Calculated properties

Within RPBE + transition-state theory with r2SCAN vibrations, VSi2 [P6_222] (Si excess of 0.2 at.%) (remark: the same calculation in r2SCAN missed its lab check on diffusion in compounds; leaves out a mechanism that could be faster; a lower path may exist) is found to have an Ea(Si, ⊥ c, 300 °C) for net transport, non-tracer of 3.43 eV, a base-10 logarithm of the in-plane (basal) diffusion coefficient of Si for net transport rather than tracer motion, in cm²/s, at 100 °C of -45.8, a base-10 logarithm of the in-plane (basal) diffusion coefficient of Si for net transport rather than tracer motion, in cm²/s, at 300 °C of -29.7 and a base-10 logarithm of the in-plane (basal) diffusion coefficient of Si for net transport rather than tracer motion, in cm²/s, at 400 °C of -25.2.
Within RPBE + transition-state theory with r2SCAN vibrations, ScSi [Cmcm] (no deviation from stoichiometry) (remark: the same calculation in r2SCAN missed its lab check on diffusion in compounds; a lower path may exist) is found to have an activation energy for net-transport (non-tracer) diffusion of Si along the c axis at 300 °C of 2.54 eV, a log10 D_Si (cm²/s) at 100 °C, ∥ c, net transport, not tracer of -35.6, a log10 D_Si (cm²/s) at 300 °C, ∥ c, net transport, not tracer of -23.6 and a log10 D_Si (cm²/s) at 400 °C, ∥ c, net transport, not tracer of -20.3.
CaSi [Cmcm] (no deviation from stoichiometry) was studied in RPBE + transition-state theory with r2SCAN vibrations (remark: the same calculation in r2SCAN missed its lab check on diffusion in compounds; a lower path may exist), where its activation energy for net-transport (non-tracer) diffusion of Si along the c axis at 300 °C equals 1.83 eV, its log10 D_Si (cm²/s) at 100 °C, ∥ c, net transport, not tracer equals -26.6, its log10 D_Si (cm²/s) at 300 °C, ∥ c, net transport, not tracer equals -18.0 and its log10 D_Si (cm²/s) at 400 °C, ∥ c, net transport, not tracer equals -15.6.
Within RPBE + transition-state theory with r2SCAN vibrations, RhSi [Pnma] (Si excess of 0.2 at.%) (remark: the same calculation in r2SCAN missed its lab check on diffusion in compounds; a lower path may exist) is found to have an Ea of the net-transport (non-tracer) diffusivity of Si along a at 300 °C of 2.73 eV, a log10 D_Si (cm²/s) at 100 °C, ∥ a, net transport, not tracer of -39.1, a log10 D_Si (cm²/s) at 300 °C, ∥ a, net transport, not tracer of -26.2 and a log10 D_Si (cm²/s) at 400 °C, ∥ a, net transport, not tracer of -22.6.
Within PBEsol + transition-state theory with r2SCAN vibrations, Pd2Si [P-62m] (no deviation from stoichiometry) (remark: the same calculation in r2SCAN missed its lab check on diffusion in compounds; a lower path may exist; may depend on the cell's size; the crystal distorts easily, so it may depend on the cell) is found to have an Ea(Si, ⊥ c, 300 °C) for net transport, non-tracer of 3.54 eV.
Within RPBE + transition-state theory with r2SCAN vibrations, Ti5Si3 [P6_3/mcm] (Ti excess of 0.2 at.%) (remark: the same calculation in r2SCAN missed its lab check on diffusion in compounds; a lower path may exist) is found to have an activation energy for net-transport (non-tracer) diffusion of Si along the c axis at 300 °C of 3.00 eV, a log10 D_Si (cm²/s) at 100 °C, ∥ c, net transport, not tracer of -43.6, a log10 D_Si (cm²/s) at 300 °C, ∥ c, net transport, not tracer of -29.6 and a log10 D_Si (cm²/s) at 400 °C, ∥ c, net transport, not tracer of -25.7.
PdSi [Pnma] (Si excess of 0.2 at.%) was studied in PBEsol + transition-state theory with r2SCAN vibrations (remark: the same calculation in r2SCAN missed its lab check on diffusion in compounds; a lower path may exist), where its diffusion activation energy Q of Si along [010] for net transport, not tracer diffusion, at 300 °C equals 1.35 eV, its log₁₀ of the b-axis Si diffusivity for net mass transport (not the tracer diffusivity) in cm²/s at 100 °C equals -25.8, its log₁₀ of the b-axis Si diffusivity for net mass transport (not the tracer diffusivity) in cm²/s at 300 °C equals -19.4 and its log₁₀ of the b-axis Si diffusivity for net mass transport (not the tracer diffusivity) in cm²/s at 400 °C equals -17.6.
Within PBEsol + transition-state theory with r2SCAN vibrations, ZrSi2 [Cmcm] (Zr excess of 0.2 at.%) (remark: the same calculation in r2SCAN missed its lab check on diffusion in compounds; a lower path may exist) is found to have an Ea of the net-transport (non-tracer) diffusivity of Si along a at 300 °C of 1.39 eV, a log10 D_Si (cm²/s) at 100 °C, ∥ a, net transport, not tracer of -21.2, a log10 D_Si (cm²/s) at 300 °C, ∥ a, net transport, not tracer of -14.6 and a log10 D_Si (cm²/s) at 400 °C, ∥ a, net transport, not tracer of -12.8.
Within PBEsol + transition-state theory with r2SCAN vibrations, CaSi2 [R-3m] (0.2 at.% excess Si) (remark: the same calculation in r2SCAN missed its lab check on diffusion in compounds; a lower path may exist) is found to have an activation energy for net-transport (non-tracer) diffusion of Si along the c axis at 300 °C of 4.93 eV, a log10 D_Si (cm²/s) at 100 °C, ∥ c, net transport, not tracer of -65.3, a log10 D_Si (cm²/s) at 300 °C, ∥ c, net transport, not tracer of -42.1 and a log10 D_Si (cm²/s) at 400 °C, ∥ c, net transport, not tracer of -35.7.
Within RPBE + transition-state theory with r2SCAN vibrations, W5Si3 [I4/mcm] (no deviation from stoichiometry) (remark: the same calculation in r2SCAN missed its lab check on diffusion in compounds; leaves out a mechanism that could be faster; a lower path may exist) is found to have an activation energy for net-transport (non-tracer) diffusion of Si along the c axis at 300 °C of 1.62 eV, a log10 D_Si (cm²/s) at 100 °C, ∥ c, net transport, not tracer of -25.1, a log10 D_Si (cm²/s) at 300 °C, ∥ c, net transport, not tracer of -17.5 and a log10 D_Si (cm²/s) at 400 °C, ∥ c, net transport, not tracer of -15.4.
Ni2Si [Pnma] (no deviation from stoichiometry) was studied in r2SCAN + transition-state theory with r2SCAN vibrations (remark: this method missed its lab check on diffusion in compounds; a lower path may exist), where its diffusion activation energy Q of Si along [010] for net transport, not tracer diffusion, at 300 °C equals 2.84 eV, its log₁₀ of the b-axis Si diffusivity for net mass transport (not the tracer diffusivity) in cm²/s at 100 °C equals -40.6, its log₁₀ of the b-axis Si diffusivity for net mass transport (not the tracer diffusivity) in cm²/s at 300 °C equals -27.2, its log₁₀ of the b-axis Si diffusivity for net mass transport (not the tracer diffusivity) in cm²/s at 400 °C equals -23.5, its D0,b(Si), net-transport diffusion coefficient, not tracer equals 0.006 cm²/s and its Va of D_Si parallel to the b-axis (net-transport diffusivity, not tracer) equals 1.30 atomic volumes.
Within r2SCAN + transition-state theory with r2SCAN vibrations, TiSi2 [Fddd] (0.2 at.% Ti-rich, lattice parameters ordered a < b < c) (remark: this method missed its lab check on diffusion in compounds; leaves out a mechanism that could be faster; a lower path may exist) is found to have an activation energy for net-transport (non-tracer) diffusion of Si along the c axis at 300 °C of 2.43 eV, a log10 D_Si (cm²/s) at 100 °C, ∥ c, net transport, not tracer of -34.4, a log10 D_Si (cm²/s) at 300 °C, ∥ c, net transport, not tracer of -22.9, a log10 D_Si (cm²/s) at 400 °C, ∥ c, net transport, not tracer of -19.8, a pre-exponential factor of the net-transport (non-tracer) diffusion coefficient of Si along the c axis of 0.03 cm²/s and an activation volume ΔV* of the net-transport diffusion coefficient of Si along c (not the tracer coefficient) of 0.96 atomic volumes.
Within PBEsol + transition-state theory with r2SCAN vibrations, TiSi [Pnma] (0.2 at.% excess Si) (remark: the same calculation in r2SCAN missed its lab check on diffusion in compounds; leaves out a mechanism that could be faster; a lower path may exist) is found to have an activation energy for net-transport (non-tracer) diffusion of Si along the c axis at 300 °C of 3.38 eV, a log10 D_Si (cm²/s) at 100 °C, ∥ c, net transport, not tracer of -50.8, a log10 D_Si (cm²/s) at 300 °C, ∥ c, net transport, not tracer of -34.9 and a log10 D_Si (cm²/s) at 400 °C, ∥ c, net transport, not tracer of -30.5.